Relaxed structures from a DFT study of RhCp(CO)2 adsorbed on Rh(211) precovered with 7.9 O per nm²

They can include metastable forms and reference structures, such as a clean host or a free molecule. Learned potentials proposed many of the starting structures, and made any amorphous part.

A slab (C7H5O16Rh121), relaxed in rev-vdW-DF2 with the first 60 atoms held:
149
Lattice="13.4753 0 0 -2.6951 13.2031 0 0 0 27.5" pbc="T T F"
Rh 6.738 0 6
Rh -0.27 1.32 6
Rh 6.199 2.641 6
Rh -0.808 3.961 6
Rh 5.66 5.281 6
Rh -1.347 6.601 6
Rh 5.121 7.922 6
Rh -1.887 9.242 6
Rh 4.582 10.562 6
Rh -2.426 11.883 6
Rh 2.156 0.44 6.778
Rh 8.624 1.76 6.778
Rh 1.617 3.081 6.778
Rh 8.085 4.401 6.778
Rh 1.078 5.721 6.778
Rh 7.546 7.042 6.778
Rh 0.539 8.362 6.778
Rh 7.007 9.682 6.778
Rh 0 11.002 6.778
Rh 6.468 12.323 6.778
Rh 11.05 0.88 7.556
Rh 4.043 2.2 7.556
Rh 10.511 3.521 7.556
Rh 3.504 4.841 7.556
Rh 9.972 6.161 7.556
Rh 2.965 7.482 7.556
Rh 9.433 8.802 7.556
Rh 2.426 10.122 7.556
Rh 8.894 11.443 7.556
Rh 1.887 12.763 7.556
Rh 0 0 8.334
Rh 6.468 1.32 8.334
Rh -0.539 2.641 8.334
Rh 5.929 3.961 8.334
Rh -1.078 5.281 8.334
Rh 5.39 6.601 8.334
Rh -1.617 7.922 8.334
Rh 4.851 9.242 8.334
Rh -2.156 10.562 8.334
Rh 4.312 11.883 8.334
Rh 8.894 0.44 9.112
Rh 1.887 1.76 9.112
Rh 8.355 3.081 9.112
Rh 1.347 4.401 9.112
Rh 7.816 5.721 9.112
Rh 0.808 7.042 9.112
Rh 7.277 8.362 9.112
Rh 0.27 9.682 9.112
Rh 6.738 11.002 9.112
Rh -0.269 12.323 9.112
Rh 4.312 0.88 9.89
Rh 10.78 2.2 9.89
Rh 3.773 3.521 9.89
Rh 10.241 4.841 9.89
Rh 3.234 6.161 9.89
Rh 9.702 7.482 9.89
Rh 2.695 8.802 9.89
Rh 9.163 10.122 9.89
Rh 2.156 11.443 9.89
Rh 8.624 12.763 9.89
Rh 12.114 6.62 10.641
Rh 5.12 7.901 10.629
Rh -1.889 9.259 10.632
Rh 11.042 11.897 10.635
Rh 4.028 13.179 10.635
Rh 13.184 1.344 10.654
Rh 6.184 2.616 10.672
Rh 12.643 3.983 10.673
Rh 5.65 5.246 10.655
Rh 4.586 10.527 10.655
Rh 2.119 0.464 11.446
Rh 8.582 1.731 11.423
Rh 1.6 3.1 11.409
Rh 8.062 4.379 11.416
Rh 7.551 7.028 11.38
Rh 0.543 8.379 11.371
Rh -0.008 11.017 11.433
Rh 6.474 12.302 11.368
Rh 1.037 5.726 11.451
Rh 7.007 9.657 11.469
Rh 11.038 0.862 12.238
Rh 4.002 2.22 12.155
Rh 10.499 3.5 12.155
Rh 3.485 4.855 12.183
Rh 9.961 6.162 12.18
Rh 2.958 7.494 12.179
Rh 9.473 8.812 12.174
Rh 2.429 10.144 12.153
Rh 8.895 11.446 12.201
Rh 1.852 12.768 12.181
Rh 13.434 0.033 12.96
Rh 6.453 1.232 13.049
Rh 12.841 2.68 13.033
Rh 5.971 3.887 13.049
Rh 5.409 6.513 12.955
Rh -1.617 8.045 12.979
Rh -2.162 10.641 12.972
Rh 4.336 11.783 12.969
Rh 12.35 5.379 13.074
Rh 4.895 9.124 13.064
Rh 8.892 0.374 13.712
Rh 8.363 2.986 13.722
Rh 7.89 5.626 13.746
Rh 0.807 7.148 13.735
Rh 1.775 1.843 13.832
Rh 1.312 4.572 13.841
Rh 7.378 8.319 13.816
Rh 0.256 9.835 13.82
Rh 6.755 10.88 13.808
Rh -0.306 12.405 13.853
Rh 4.198 1.072 14.547
Rh 10.729 2.059 14.616
Rh 10.193 4.655 14.625
Rh 3.319 6.463 14.627
O 6.525 6.676 14.597
Rh 9.943 7.292 14.622
Rh 2.687 9.055 14.598
Rh 2.28 11.74 14.612
O 5.377 12.061 14.643
Rh 8.606 12.736 14.633
O 0.38 3.023 14.651
Rh 3.853 3.733 14.741
O -0.547 8.221 14.654
Rh 9.377 10.048 14.668
O 5.904 0.274 14.836
O 4.338 8.143 14.843
O 11.489 6.03 14.857
O 5.715 3.829 14.954
Rh -2.42 12.113 15.337
O 2.464 4.946 15.448
O 8.59 8.363 15.435
O 1.414 10.204 15.436
O 7.836 11.098 15.447
O 2.915 2.111 15.497
O 9.273 3.18 15.47
C -0.589 12.365 15.956
C 10.782 10.322 16.12
C 11.239 1.511 16.678
C 11.533 0.076 16.764
C 12.489 2.207 16.897
H 12.605 3.289 16.907
O 0.098 12.477 16.899
O 11.192 9.646 16.989
C 0.021 1.291 17.129
H 10.291 1.889 17.073
C 10.266 13.147 17.101
H 8.106 12.591 17.193
H 1.061 1.54 17.337
H 10.582 12.416 17.851

A slab (C7H5O16Rh121), relaxed in rev-vdW-DF2 with the first 60 atoms held:
149
Lattice="13.4753 0 0 -2.6951 13.2031 0 0 0 27.5" pbc="T T F"
Rh 6.738 0 6
Rh -0.27 1.32 6
Rh 6.199 2.641 6
Rh -0.808 3.961 6
Rh 5.66 5.281 6
Rh -1.347 6.601 6
Rh 5.121 7.922 6
Rh -1.887 9.242 6
Rh 4.582 10.562 6
Rh -2.426 11.883 6
Rh 2.156 0.44 6.778
Rh 8.624 1.76 6.778
Rh 1.617 3.081 6.778
Rh 8.085 4.401 6.778
Rh 1.078 5.721 6.778
Rh 7.546 7.042 6.778
Rh 0.539 8.362 6.778
Rh 7.007 9.682 6.778
Rh 0 11.002 6.778
Rh 6.468 12.323 6.778
Rh 11.05 0.88 7.556
Rh 4.043 2.2 7.556
Rh 10.511 3.521 7.556
Rh 3.504 4.841 7.556
Rh 9.972 6.161 7.556
Rh 2.965 7.482 7.556
Rh 9.433 8.802 7.556
Rh 2.426 10.122 7.556
Rh 8.894 11.443 7.556
Rh 1.887 12.763 7.556
Rh 0 0 8.334
Rh 6.468 1.32 8.334
Rh -0.539 2.641 8.334
Rh 5.929 3.961 8.334
Rh -1.078 5.281 8.334
Rh 5.39 6.601 8.334
Rh -1.617 7.922 8.334
Rh 4.851 9.242 8.334
Rh -2.156 10.562 8.334
Rh 4.312 11.883 8.334
Rh 8.894 0.44 9.112
Rh 1.887 1.76 9.112
Rh 8.355 3.081 9.112
Rh 1.347 4.401 9.112
Rh 7.816 5.721 9.112
Rh 0.808 7.042 9.112
Rh 7.277 8.362 9.112
Rh 0.27 9.682 9.112
Rh 6.738 11.002 9.112
Rh -0.269 12.323 9.112
Rh 4.312 0.88 9.89
Rh 10.78 2.2 9.89
Rh 3.773 3.521 9.89
Rh 10.241 4.841 9.89
Rh 3.234 6.161 9.89
Rh 9.702 7.482 9.89
Rh 2.695 8.802 9.89
Rh 9.163 10.122 9.89
Rh 2.156 11.443 9.89
Rh 8.624 12.763 9.89
Rh 5.658 5.259 10.648
Rh 12.108 6.619 10.642
Rh 5.12 7.904 10.626
Rh -1.887 9.255 10.63
Rh 11.039 11.893 10.635
Rh 4.032 13.179 10.637
Rh 13.185 1.341 10.652
Rh 6.192 2.612 10.665
Rh 12.647 3.982 10.672
Rh 4.586 10.529 10.655
Rh 2.119 0.462 11.444
Rh 8.588 1.746 11.447
Rh 1.588 3.097 11.406
Rh 8.082 4.392 11.401
Rh 1.041 5.731 11.44
Rh 7.543 7.034 11.389
Rh 0.544 8.377 11.373
Rh -0.009 11.012 11.429
Rh 6.477 12.301 11.366
Rh 7.007 9.659 11.463
Rh 11.041 0.856 12.232
Rh 4.001 2.223 12.157
Rh 10.491 3.493 12.165
Rh 3.487 4.85 12.175
Rh 9.941 6.146 12.198
Rh 2.956 7.494 12.179
Rh 9.476 8.807 12.168
Rh 2.428 10.144 12.153
Rh 8.897 11.441 12.201
Rh 1.846 12.766 12.18
Rh 13.441 0.034 12.963
Rh 6.449 1.205 13.04
Rh 12.845 2.674 13.032
Rh 5.854 3.877 13.025
Rh 5.394 6.506 12.958
Rh -1.617 8.044 12.982
Rh -2.158 10.639 12.969
Rh 4.342 11.771 12.974
Rh 12.364 5.392 13.068
Rh 4.899 9.123 13.063
Rh 8.9 0.354 13.712
Rh 0.832 7.149 13.738
Rh 1.779 1.819 13.834
Rh 8.331 2.919 13.832
Rh 1.276 4.569 13.823
Rh 7.395 8.328 13.799
Rh 0.258 9.833 13.817
Rh 6.76 10.873 13.808
Rh 7.872 5.604 13.875
Rh -0.286 12.401 13.851
Rh 4.234 1.103 14.552
Rh 10.775 2.018 14.613
Rh 3.734 3.708 14.56
Rh 10.258 4.639 14.598
Rh 3.374 6.471 14.648
O 6.481 6.769 14.594
Rh 9.951 7.276 14.632
Rh 2.691 9.065 14.595
Rh 2.285 11.75 14.617
Rh 8.622 12.708 14.642
O 0.382 3.006 14.657
O 6.909 4.025 14.662
O -0.531 8.214 14.652
Rh 9.401 10.034 14.674
O 5.379 12.042 14.653
O 5.921 0.278 14.845
O 11.514 6.041 14.863
O 4.347 8.176 14.858
Rh -2.395 12.107 15.337
O 2.461 4.981 15.414
O 8.607 8.354 15.435
O 1.415 10.21 15.434
O 7.847 11.071 15.445
O 2.938 2.121 15.497
O 9.422 3.17 15.504
C -0.566 12.364 15.954
C 10.807 10.313 16.119
C 11.248 1.429 16.688
C 11.591 0.007 16.784
C 12.472 2.171 16.899
H 12.55 3.257 16.905
O 0.122 12.483 16.896
O 11.223 9.64 16.988
C 0.038 1.291 17.131
H 10.282 1.773 17.068
C 10.327 13.13 17.116
H 8.189 12.497 17.213
H 1.071 1.576 17.328
H 10.676 12.412 17.866

A slab (C7H5O16Rh121), relaxed in rev-vdW-DF2 with the first 60 atoms held:
149
Lattice="13.4753 0 0 -2.6951 13.2031 0 0 0 27.5" pbc="T T F"
Rh 6.738 0 6
Rh -0.27 1.32 6
Rh 6.199 2.641 6
Rh -0.808 3.961 6
Rh 5.66 5.281 6
Rh -1.347 6.601 6
Rh 5.121 7.922 6
Rh -1.887 9.242 6
Rh 4.582 10.562 6
Rh -2.426 11.883 6
Rh 2.156 0.44 6.778
Rh 8.624 1.76 6.778
Rh 1.617 3.081 6.778
Rh 8.085 4.401 6.778
Rh 1.078 5.721 6.778
Rh 7.546 7.042 6.778
Rh 0.539 8.362 6.778
Rh 7.007 9.682 6.778
Rh 0 11.002 6.778
Rh 6.468 12.323 6.778
Rh 11.05 0.88 7.556
Rh 4.043 2.2 7.556
Rh 10.511 3.521 7.556
Rh 3.504 4.841 7.556
Rh 9.972 6.161 7.556
Rh 2.965 7.482 7.556
Rh 9.433 8.802 7.556
Rh 2.426 10.122 7.556
Rh 8.894 11.443 7.556
Rh 1.887 12.763 7.556
Rh 0 0 8.334
Rh 6.468 1.32 8.334
Rh -0.539 2.641 8.334
Rh 5.929 3.961 8.334
Rh -1.078 5.281 8.334
Rh 5.39 6.601 8.334
Rh -1.617 7.922 8.334
Rh 4.851 9.242 8.334
Rh -2.156 10.562 8.334
Rh 4.312 11.883 8.334
Rh 8.894 0.44 9.112
Rh 1.887 1.76 9.112
Rh 8.355 3.081 9.112
Rh 1.347 4.401 9.112
Rh 7.816 5.721 9.112
Rh 0.808 7.042 9.112
Rh 7.277 8.362 9.112
Rh 0.27 9.682 9.112
Rh 6.738 11.002 9.112
Rh -0.269 12.323 9.112
Rh 4.312 0.88 9.89
Rh 10.78 2.2 9.89
Rh 3.773 3.521 9.89
Rh 10.241 4.841 9.89
Rh 3.234 6.161 9.89
Rh 9.702 7.482 9.89
Rh 2.695 8.802 9.89
Rh 9.163 10.122 9.89
Rh 2.156 11.443 9.89
Rh 8.624 12.763 9.89
Rh 5.658 5.259 10.648
Rh 12.108 6.619 10.642
Rh 5.12 7.904 10.626
Rh -1.887 9.255 10.63
Rh 11.039 11.893 10.635
Rh 4.032 13.179 10.637
Rh 13.185 1.341 10.651
Rh 6.192 2.613 10.665
Rh 12.647 3.982 10.672
Rh 4.586 10.529 10.655
Rh 2.12 0.462 11.444
Rh 8.588 1.746 11.447
Rh 1.589 3.097 11.406
Rh 8.082 4.392 11.401
Rh 1.041 5.731 11.44
Rh 7.543 7.034 11.389
Rh 0.544 8.377 11.373
Rh -0.009 11.012 11.429
Rh 6.477 12.301 11.366
Rh 7.007 9.659 11.464
Rh 11.041 0.856 12.231
Rh 4.001 2.224 12.157
Rh 10.491 3.494 12.165
Rh 3.488 4.85 12.176
Rh 9.941 6.146 12.198
Rh 2.957 7.494 12.18
Rh 9.476 8.808 12.168
Rh 2.429 10.144 12.153
Rh 8.898 11.44 12.201
Rh 1.846 12.766 12.18
Rh 13.442 0.033 12.963
Rh 6.449 1.204 13.04
Rh 12.845 2.673 13.032
Rh 5.854 3.877 13.026
Rh 5.394 6.506 12.958
Rh -1.617 8.043 12.982
Rh -2.157 10.639 12.968
Rh 4.343 11.771 12.975
Rh 12.363 5.392 13.069
Rh 4.9 9.124 13.063
Rh 8.901 0.355 13.711
Rh 0.832 7.148 13.738
Rh 1.78 1.818 13.834
Rh 8.331 2.92 13.831
Rh 1.276 4.569 13.822
Rh 7.395 8.329 13.8
Rh 0.258 9.832 13.816
Rh 6.763 10.876 13.811
Rh 7.872 5.605 13.875
Rh -0.285 12.401 13.851
Rh 4.234 1.103 14.552
Rh 10.775 2.02 14.609
Rh 3.734 3.708 14.56
Rh 10.257 4.639 14.6
Rh 3.374 6.47 14.648
O 6.481 6.769 14.594
Rh 9.95 7.276 14.632
Rh 2.692 9.065 14.595
Rh 2.285 11.75 14.617
Rh 8.626 12.713 14.639
O 0.384 3.005 14.656
O 6.909 4.026 14.662
O -0.531 8.213 14.651
Rh 9.4 10.035 14.674
O 5.381 12.043 14.654
O 5.922 0.277 14.845
O 11.513 6.042 14.864
O 4.348 8.176 14.858
Rh -2.395 12.105 15.337
O 2.461 4.98 15.414
O 8.606 8.356 15.435
O 1.416 10.209 15.433
O 7.851 11.078 15.447
O 2.938 2.12 15.497
O 9.421 3.168 15.503
C -0.564 12.358 15.954
C 10.806 10.311 16.119
C 11.295 1.464 16.682
C 11.597 0.032 16.777
C 12.538 2.17 16.909
H 12.646 3.254 16.916
O 0.125 12.473 16.895
O 11.22 9.637 16.988
C 0.075 1.262 17.15
H 10.341 1.832 17.071
C 10.328 13.114 17.121
H 8.173 12.542 17.203
H 1.113 1.518 17.36
H 10.649 12.383 17.87

A slab (C7H5O16Rh121), relaxed in rev-vdW-DF2 with the first 60 atoms held:
149
Lattice="13.4753 0 0 -2.6951 13.2031 0 0 0 27.5" pbc="T T F"
Rh 6.738 0 6
Rh -0.27 1.32 6
Rh 6.199 2.641 6
Rh -0.808 3.961 6
Rh 5.66 5.281 6
Rh -1.347 6.601 6
Rh 5.121 7.922 6
Rh -1.887 9.242 6
Rh 4.582 10.562 6
Rh -2.426 11.883 6
Rh 2.156 0.44 6.778
Rh 8.624 1.76 6.778
Rh 1.617 3.081 6.778
Rh 8.085 4.401 6.778
Rh 1.078 5.721 6.778
Rh 7.546 7.042 6.778
Rh 0.539 8.362 6.778
Rh 7.007 9.682 6.778
Rh 0 11.002 6.778
Rh 6.468 12.323 6.778
Rh 11.05 0.88 7.556
Rh 4.043 2.2 7.556
Rh 10.511 3.521 7.556
Rh 3.504 4.841 7.556
Rh 9.972 6.161 7.556
Rh 2.965 7.482 7.556
Rh 9.433 8.802 7.556
Rh 2.426 10.122 7.556
Rh 8.894 11.443 7.556
Rh 1.887 12.763 7.556
Rh 0 0 8.334
Rh 6.468 1.32 8.334
Rh -0.539 2.641 8.334
Rh 5.929 3.961 8.334
Rh -1.078 5.281 8.334
Rh 5.39 6.601 8.334
Rh -1.617 7.922 8.334
Rh 4.851 9.242 8.334
Rh -2.156 10.562 8.334
Rh 4.312 11.883 8.334
Rh 8.894 0.44 9.112
Rh 1.887 1.76 9.112
Rh 8.355 3.081 9.112
Rh 1.347 4.401 9.112
Rh 7.816 5.721 9.112
Rh 0.808 7.042 9.112
Rh 7.277 8.362 9.112
Rh 0.27 9.682 9.112
Rh 6.738 11.002 9.112
Rh -0.269 12.323 9.112
Rh 4.312 0.88 9.89
Rh 10.78 2.2 9.89
Rh 3.773 3.521 9.89
Rh 10.241 4.841 9.89
Rh 3.234 6.161 9.89
Rh 9.702 7.482 9.89
Rh 2.695 8.802 9.89
Rh 9.163 10.122 9.89
Rh 2.156 11.443 9.89
Rh 8.624 12.763 9.89
Rh 12.11 6.622 10.642
Rh 5.123 7.896 10.638
Rh -1.889 9.261 10.632
Rh 11.041 11.897 10.637
Rh 4.031 13.17 10.629
Rh 13.188 1.345 10.654
Rh 6.188 2.612 10.652
Rh 12.644 3.983 10.673
Rh 5.646 5.245 10.673
Rh 4.588 10.524 10.654
Rh 8.597 1.732 11.415
Rh 1.601 3.102 11.415
Rh 8.043 4.373 11.43
Rh 1.034 5.737 11.442
Rh 7.546 7.029 11.388
Rh 0.541 8.384 11.369
Rh -0.012 11.024 11.436
Rh 6.475 12.299 11.37
Rh 2.121 0.468 11.451
Rh 7.007 9.654 11.467
Rh 4.004 2.224 12.141
Rh 2.424 10.144 12.149
Rh 11.043 0.861 12.237
Rh 10.504 3.503 12.153
Rh 3.474 4.852 12.18
Rh 9.943 6.159 12.183
Rh 2.959 7.498 12.179
Rh 9.472 8.815 12.177
Rh 8.898 11.45 12.201
Rh 1.85 12.769 12.18
Rh 13.45 0.044 12.96
Rh 6.491 1.188 12.986
Rh 12.847 2.676 13.034
Rh 5.391 6.476 12.995
Rh -1.613 8.054 12.983
Rh -2.163 10.649 12.972
Rh 4.334 11.762 12.975
Rh 5.949 3.812 13.12
Rh 12.332 5.391 13.065
Rh 4.909 9.111 13.069
Rh 8.908 0.363 13.715
Rh 8.362 2.981 13.716
Rh 7.854 5.61 13.744
Rh 0.821 7.178 13.727
Rh 1.26 4.59 13.815
Rh 7.372 8.298 13.825
Rh 0.247 9.862 13.813
Rh 6.768 10.868 13.81
Rh 1.795 1.853 13.868
Rh -0.243 12.467 13.87
Rh 4.321 1.303 14.604
Rh 10.729 2.059 14.617
Rh 10.181 4.658 14.616
O 6.509 6.66 14.636
Rh 9.933 7.3 14.608
Rh 2.699 9.174 14.61
Rh 2.298 11.836 14.648
O 5.385 12.047 14.642
Rh 8.622 12.734 14.637
O 0.38 3.025 14.657
Rh 3.721 3.966 14.739
Rh 3.315 6.591 14.672
O -0.535 8.237 14.656
Rh 9.398 10.051 14.679
O 5.946 0.333 14.795
O 5.456 3.157 14.927
O 11.472 6.04 14.851
O 4.351 8.251 14.861
Rh -2.386 12.134 15.326
O 2.316 5.105 15.429
O 8.591 8.371 15.437
O 1.381 10.288 15.419
O 7.851 11.094 15.445
O 2.89 2.178 15.525
O 9.268 3.182 15.467
C -0.551 12.455 15.94
C 10.824 10.336 16.103
C 11.175 1.466 16.686
C 11.545 0.05 16.77
C 12.388 2.228 16.877
H 12.448 3.315 16.893
O 0.113 12.596 16.897
O 11.251 9.668 16.97
C -0.025 1.365 17.089
H 10.203 1.796 17.064
C 10.289 13.197 17.078
H 8.162 12.526 17.206
H 1.006 1.668 17.27
H 10.661 12.485 17.822

A slab (C7H5O16Rh121), relaxed in rev-vdW-DF2 with the first 60 atoms held:
149
Lattice="13.4753 0 0 -2.6951 13.2031 0 0 0 27.5" pbc="T T F"
Rh 6.738 0 6
Rh -0.27 1.32 6
Rh 6.199 2.641 6
Rh -0.808 3.961 6
Rh 5.66 5.281 6
Rh -1.347 6.601 6
Rh 5.121 7.922 6
Rh -1.887 9.242 6
Rh 4.582 10.562 6
Rh -2.426 11.883 6
Rh 2.156 0.44 6.778
Rh 8.624 1.76 6.778
Rh 1.617 3.081 6.778
Rh 8.085 4.401 6.778
Rh 1.078 5.721 6.778
Rh 7.546 7.042 6.778
Rh 0.539 8.362 6.778
Rh 7.007 9.682 6.778
Rh 0 11.002 6.778
Rh 6.468 12.323 6.778
Rh 11.05 0.88 7.556
Rh 4.043 2.2 7.556
Rh 10.511 3.521 7.556
Rh 3.504 4.841 7.556
Rh 9.972 6.161 7.556
Rh 2.965 7.482 7.556
Rh 9.433 8.802 7.556
Rh 2.426 10.122 7.556
Rh 8.894 11.443 7.556
Rh 1.887 12.763 7.556
Rh 0 0 8.334
Rh 6.468 1.32 8.334
Rh -0.539 2.641 8.334
Rh 5.929 3.961 8.334
Rh -1.078 5.281 8.334
Rh 5.39 6.601 8.334
Rh -1.617 7.922 8.334
Rh 4.851 9.242 8.334
Rh -2.156 10.562 8.334
Rh 4.312 11.883 8.334
Rh 8.894 0.44 9.112
Rh 1.887 1.76 9.112
Rh 8.355 3.081 9.112
Rh 1.347 4.401 9.112
Rh 7.816 5.721 9.112
Rh 0.808 7.042 9.112
Rh 7.277 8.362 9.112
Rh 0.27 9.682 9.112
Rh 6.738 11.002 9.112
Rh -0.269 12.323 9.112
Rh 4.312 0.88 9.89
Rh 10.78 2.2 9.89
Rh 3.773 3.521 9.89
Rh 10.241 4.841 9.89
Rh 3.234 6.161 9.89
Rh 9.702 7.482 9.89
Rh 2.695 8.802 9.89
Rh 9.163 10.122 9.89
Rh 2.156 11.443 9.89
Rh 8.624 12.763 9.89
Rh 12.657 3.973 10.621
Rh 5.651 5.249 10.642
Rh 12.103 6.628 10.635
Rh 5.118 7.904 10.614
Rh 11.037 11.901 10.636
Rh 4.042 13.184 10.642
Rh 13.189 1.354 10.657
Rh 6.19 2.614 10.688
Rh 11.552 9.264 10.684
Rh 4.572 10.527 10.668
Rh 2.153 0.453 11.378
Rh 8.086 4.382 11.362
Rh 1.065 5.744 11.404
Rh 7.531 7.019 11.406
Rh 0.52 8.38 11.377
Rh 6.985 9.642 11.425
Rh -0.042 11.001 11.448
Rh 6.46 12.301 11.389
Rh 8.602 1.735 11.461
Rh 1.586 3.085 11.467
Rh 11.046 0.866 12.152
Rh 4.037 2.219 12.174
Rh 10.478 3.527 12.201
Rh 3.524 4.842 12.162
Rh 9.966 6.15 12.194
Rh 2.938 7.489 12.184
Rh 9.43 8.81 12.245
Rh 2.39 10.133 12.166
Rh 8.864 11.43 12.168
Rh 1.876 12.77 12.191
Rh -1.059 5.355 12.902
Rh 5.403 6.526 12.915
Rh 13.435 0.099 12.963
Rh 11.237 10.655 13.04
Rh 4.321 11.756 12.983
Rh 6.494 1.205 13.075
Rh -0.544 2.78 13.064
Rh 5.905 3.881 13.133
Rh 11.769 7.962 13.076
Rh 4.882 9.11 13.051
Rh 1.314 4.562 13.737
Rh 7.789 5.62 13.673
Rh 0.768 7.146 13.728
Rh 7.305 8.254 13.721
Rh 6.807 10.853 13.736
Rh -0.284 12.395 13.737
Rh 8.909 0.37 13.819
Rh 8.41 3.013 13.785
Rh 1.82 1.875 13.876
Rh 0.168 9.808 13.858
O 1.013 0.233 14.635
Rh 4.261 1.093 14.608
Rh 10.815 2.006 14.564
Rh 3.717 3.688 14.553
Rh 3.366 6.403 14.59
Rh 9.633 7.232 14.597
Rh 2.663 9.001 14.582
Rh 2.224 11.719 14.638
O 5.431 11.883 14.621
Rh 8.797 12.513 14.57
O 7.086 4.105 14.739
Rh 10.779 4.702 14.7
O -0.617 8.147 14.713
O 10.274 11.198 14.724
O 4.358 8.102 14.802
O 5.927 0.209 14.856
O 12.177 3.309 14.921
Rh 8.984 9.803 15.177
O 10.126 0.429 15.444
O 2.376 4.946 15.376
O 1.38 10.159 15.432
O 2.953 2.131 15.531
O 8.038 8.094 15.536
O 10.372 6.049 15.891
H -1.55 7.78 16.852
C 8.23 10.32 17.064
O 7.123 10.505 17.395
C 10.429 11.911 17.48
O 10.655 13.039 17.487
Rh 10.098 10.072 17.626
C 11.488 8.239 17.735
H 9.514 7.174 17.92
C 10.193 7.936 18.294
H -0.472 9.772 18.305
C -1.428 9.289 18.491
C 9.999 8.748 19.456
C 11.118 9.621 19.555
H 9.131 8.739 20.108
H 11.273 10.38 20.317

A slab (C7H5O16Rh121), relaxed in rev-vdW-DF2 with the first 60 atoms held:
149
Lattice="13.4753 0 0 -2.6951 13.2031 0 0 0 27.5" pbc="T T F"
Rh 6.738 0 6
Rh -0.27 1.32 6
Rh 6.199 2.641 6
Rh -0.808 3.961 6
Rh 5.66 5.281 6
Rh -1.347 6.601 6
Rh 5.121 7.922 6
Rh -1.887 9.242 6
Rh 4.582 10.562 6
Rh -2.426 11.883 6
Rh 2.156 0.44 6.778
Rh 8.624 1.76 6.778
Rh 1.617 3.081 6.778
Rh 8.085 4.401 6.778
Rh 1.078 5.721 6.778
Rh 7.546 7.042 6.778
Rh 0.539 8.362 6.778
Rh 7.007 9.682 6.778
Rh 0 11.002 6.778
Rh 6.468 12.323 6.778
Rh 11.05 0.88 7.556
Rh 4.043 2.2 7.556
Rh 10.511 3.521 7.556
Rh 3.504 4.841 7.556
Rh 9.972 6.161 7.556
Rh 2.965 7.482 7.556
Rh 9.433 8.802 7.556
Rh 2.426 10.122 7.556
Rh 8.894 11.443 7.556
Rh 1.887 12.763 7.556
Rh 0 0 8.334
Rh 6.468 1.32 8.334
Rh -0.539 2.641 8.334
Rh 5.929 3.961 8.334
Rh -1.078 5.281 8.334
Rh 5.39 6.601 8.334
Rh -1.617 7.922 8.334
Rh 4.851 9.242 8.334
Rh -2.156 10.562 8.334
Rh 4.312 11.883 8.334
Rh 8.894 0.44 9.112
Rh 1.887 1.76 9.112
Rh 8.355 3.081 9.112
Rh 1.347 4.401 9.112
Rh 7.816 5.721 9.112
Rh 0.808 7.042 9.112
Rh 7.277 8.362 9.112
Rh 0.27 9.682 9.112
Rh 6.738 11.002 9.112
Rh -0.269 12.323 9.112
Rh 4.312 0.88 9.89
Rh 10.78 2.2 9.89
Rh 3.773 3.521 9.89
Rh 10.241 4.841 9.89
Rh 3.234 6.161 9.89
Rh 9.702 7.482 9.89
Rh 2.695 8.802 9.89
Rh 9.163 10.122 9.89
Rh 2.156 11.443 9.89
Rh 8.624 12.763 9.89
Rh 6.722 0.008 10.65
Rh 13.195 1.317 10.65
Rh 6.196 2.63 10.637
Rh 5.654 5.286 10.629
Rh 11.578 9.232 10.646
Rh 11.044 11.881 10.63
Rh -0.804 3.955 10.664
Rh 12.124 6.598 10.664
Rh 5.121 7.934 10.658
Rh 4.58 10.572 10.663
Rh 2.151 0.433 11.403
Rh 8.611 1.747 11.425
Rh 1.633 3.085 11.389
Rh 8.086 4.396 11.427
Rh 1.068 5.723 11.429
Rh 7.546 7.038 11.408
Rh 0.53 8.35 11.395
Rh 7.003 9.676 11.436
Rh -0.022 11.01 11.417
Rh 6.467 12.326 11.419
Rh 11.045 0.884 12.212
Rh 4.014 2.198 12.199
Rh 10.532 3.529 12.17
Rh 3.501 4.842 12.194
Rh 9.975 6.153 12.197
Rh 2.955 7.475 12.182
Rh 9.416 8.786 12.187
Rh 2.395 10.119 12.184
Rh 8.892 11.422 12.203
Rh 1.839 12.742 12.194
Rh 5.965 3.987 12.901
Rh 11.29 10.544 12.937
Rh 10.766 13.162 12.947
Rh 12.905 2.596 13.009
Rh 12.38 5.28 13.029
Rh 5.343 6.599 13.017
Rh 4.795 9.278 13.009
Rh 4.238 11.873 12.99
Rh 6.395 1.399 13.105
Rh 11.787 7.913 13.058
Rh 1.863 1.706 13.7
Rh 8.345 3.11 13.738
Rh 0.243 9.683 13.683
Rh 7.781 5.662 13.788
Rh 6.749 11.038 13.807
Rh -0.318 12.311 13.847
Rh 8.915 0.428 13.95
Rh 1.35 4.319 14.063
Rh 7.195 8.397 14.059
Rh 0.775 7.061 14.168
O 7.003 0.016 14.418
Rh 3.304 6.176 14.547
Rh 2.702 8.861 14.475
Rh 2.049 11.377 14.5
Rh 4.195 0.808 14.603
Rh 10.826 2.183 14.581
Rh 4.019 3.505 14.583
Rh 9.704 7.457 14.569
Rh 9.275 10.097 14.589
Rh 8.694 12.809 14.579
O 0.467 2.637 14.697
Rh 10.311 4.818 14.655
O -0.161 5.43 14.732
O 6.326 6.678 14.699
O -0.702 8.295 14.724
O 5.721 9.569 14.708
O 5.514 2.288 14.835
O 8.92 1.995 15.23
O 6.892 12.332 15.313
Rh -2.403 11.994 15.369
O 2.741 4.544 15.535
O 8.941 5.858 15.463
O 2.163 7.429 15.62
O 8.467 8.618 15.589
O 11.327 3.639 15.667
C 10.58 10.249 16.121
C -0.215 12.262 16.075
C 0.842 11.229 16.296
C 9.719 13.172 16.274
C 3.133 0.36 16.39
H 0.591 10.198 16.552
C 2.067 11.887 16.639
C 4.515 0.118 16.68
H 2.556 1.222 16.731
H -1.141 12.081 16.743
O 10.921 9.575 17.023
H 5.205 0.836 17.124
H 2.941 11.416 17.09
O 12.317 0.537 17.295
